{"compound": "rhombohedral BiTi₂As", "space_group": "R3̄m, no. 166", "system": "on the lattice of Zr2BiAs", "method": "PBEsol", "incompressibility [GPa]": 48}
{"compound": "tetragonal NiLuC₂", "space_group": "P4/nmm, no. 129", "system": "on the lattice of ScNiC2", "method": "PET-OMat-S (machine-learned potential)", "incompressibility [GPa]": 247}
{"compound": "monoclinic Al₂In₃AsSb₄", "space_group": "C2, no. 5", "method": "MACE-MPA-0+D3(BJ) (machine-learned potential)", "incompressibility [GPa]": 52}
{"compound": "Sr2Zn7Al", "space_group": "P-4m2", "method": "SevenNet-0 (machine-learned potential)", "incompressibility [GPa]": 46}
{"compound": "tetragonal PbSr₂O₄", "space_group": "I4/mmm, no. 139", "method": "BEEF-vdW", "incompressibility [GPa]": 88}
{"compound": "tetragonal Au₅AgP", "space_group": "P4/mmm, no. 123", "method": "PBEsol", "incompressibility [GPa]": 140}
{"compound": "rhombohedral TaLaPb₂O₆", "space_group": "R3̄, no. 148", "method": "MACE-MPA-0 (machine-learned potential)", "incompressibility [GPa]": 98}
{"compound": "La3B2C2O2", "space_group": "C2/m", "method": "MACE-MPA-0 (machine-learned potential)", "incompressibility [GPa]": 97}
{"compound": "Ca2ZrO2Se2", "space_group": "I4/mmm", "method": "PBEsol", "incompressibility [GPa]": 84}
{"compound": "KAlTe2", "space_group": "I4/mcm", "method": "HSE06", "incompressibility [GPa]": 19}
{"compound": "orthorhombic Ni₅Mn", "space_group": "Cmmm, no. 65", "method": "MEAM (force field)", "incompressibility [GPa]": 181}
{"compound": "ZrCo7", "space_group": "P-6m2", "system": "on the lattice of TiCo7", "method": "r2SCAN", "incompressibility [GPa]": 244}
{"compound": "orthorhombic Zr₂PbBaO₆", "space_group": "Amm2, no. 38", "method": "SevenNet-l3i5 (machine-learned potential)", "incompressibility [GPa]": 122}
{"compound": "cubic Tl₂Ti₆O", "space_group": "Fm3̄m, no. 225", "method": "SevenNet-0 (machine-learned potential)", "incompressibility [GPa]": 139}
{"compound": "monoclinic AuIrS₄", "space_group": "P2/m, no. 10", "method": "r2SCAN", "incompressibility [GPa]": 69}
{"compound": "tetragonal InBiOS₂", "space_group": "P4/nmm, no. 129", "method": "MACE-MPA-0+D3(BJ) (machine-learned potential)", "incompressibility [GPa]": 72}
{"compound": "tetragonal Rb₂TeO₄", "space_group": "I4/mmm, no. 139", "method": "PBEsol", "incompressibility [GPa]": 61}
{"compound": "Li2Sc2SiS6", "space_group": "Cc", "method": "PBEsol", "incompressibility [GPa]": 31}
{"compound": "orthorhombic Ni₃Pt₂CoGeSi₅", "space_group": "Pmm2, no. 25", "method": "MACE-MPA-0 (machine-learned potential)", "incompressibility [GPa]": 176}
{"compound": "monoclinic InSeO₃Cl", "space_group": "P2₁/m, no. 11", "method": "SevenNet-0 (machine-learned potential)", "incompressibility [GPa]": 46}
{"compound": "NiAu2", "space_group": "Cmcm", "method": "MACE-MPA-0 (machine-learned potential)", "incompressibility [GPa]": 145}
{"compound": "monoclinic Ni₄CoFe₃", "space_group": "C2/m, no. 12", "method": "EAM (force field)", "incompressibility [GPa]": 150}
{"compound": "Cu2PtNiAl4", "space_group": "Imma", "method": "MACE-MPA-0 (machine-learned potential)", "incompressibility [GPa]": 148}
{"compound": "orthorhombic CoWTi₄", "space_group": "Cmmm, no. 65", "method": "r2SCAN", "incompressibility [GPa]": 150}
{"compound": "tetragonal Al₄Cu₂CoTa", "space_group": "P4/mmm, no. 123", "method": "MACE-MPA-0 (machine-learned potential)", "remark": "doubtful: it relaxed to a cell whose proportions differ from the given one's by over 8%", "incompressibility [GPa]": 151}
{"compound": "orthorhombic Al₄Ni₂IrRu", "space_group": "Pmm2, no. 25", "method": "PET-OMat-S (machine-learned potential)", "incompressibility [GPa]": 183}
{"compound": "AuCu2GaS4", "space_group": "P1", "method": "PET-OMAD-S (machine-learned potential)", "incompressibility [GPa]": 87}
{"compound": "Ti5Mo4Ir", "space_group": "P4/mmm", "method": "MACE-MPA-0 (machine-learned potential)", "incompressibility [GPa]": 148}
{"compound": "cubic Ba₃GeO", "space_group": "Pm3̄m, no. 221", "method": "r2SCAN", "incompressibility [GPa]": 42}
{"compound": "BaMgAg2Nb2O8", "space_group": "P-3", "method": "r2SCAN", "incompressibility [GPa]": 89}
{"compound": "tetragonal ZnSn₄Te₅", "space_group": "I4/mmm, no. 139", "method": "PET-OMat-S (machine-learned potential)", "incompressibility [GPa]": 38}
{"compound": "rhombohedral RuMn₃Hf₂", "space_group": "R3̄m, no. 166", "method": "PET-OMat-S (machine-learned potential)", "incompressibility [GPa]": 156}